Calculated properties

In_Te^0 (site 1 of 3) in Ga2In3Te5 in C2/m (30-atom supercell, referenced to the pure elements) was studied in LDA (remark: doubtful: it includes the strain energy of another functional's geometry), where its formation energy E_f equals 0.7 eV. Within BEEF-vdW, Va_N^0 in HfTi3CN3 in Pm-3m (32-atom supercell, referenced to the pure elements) (remark: doubtful: it includes the strain energy of another functional's geometry) is found to have a formation energy E_f of 2.8 eV. Within PET-OMat-S (machine-learned potential), Va_Si^0 (site 2 of 9) in Sn2Ge5Si9 in P1 (32-atom supercell, referenced to the pure elements) is found to have a formation energy E_f of 1.6 eV. Va_Au^0 in AlAu2La2 in P4/mbm (30-atom supercell, referenced to the pure elements) was studied in PBEsol, where its formation energy E_f equals 1.6 eV. Va_Ga^0 in Ga3RhCa3Ge2 in P-62m (27-atom supercell, referenced to the pure elements) was studied in PET-OMAD-S (machine-learned potential), where its formation energy E_f equals 1.9 eV. Within PBEsol, a neutral Mg-on-Zn antisite in MgRh2Zn in P4/mmm (32-atom cell, from the pure elements) is found to have a formation energy E_f of 0.0 eV. Within HSE06, a neutral Nb vacancy in TiNbSi4 in C2/m (36-atom cell, from the pure elements) (remark: doubtful: it includes the strain energy of another functional's geometry) is found to have a formation energy E_f of 2.0 eV. Sc_i^0 in Sc2MgBr6 in C2/m (27-atom supercell, referenced to the pure elements) was studied in HSE06+D3(BJ) (remark: doubtful: it includes the strain energy of another functional's geometry), where its formation energy E_f equals 1.2 eV.